Calculations on CuAu-I ordered InGaAs2 (P-4m2) with AM05 (remark: without LO-TO splitting) yield a maximum zone-center phonon frequency (no LO-TO splitting) of 235 cm-1.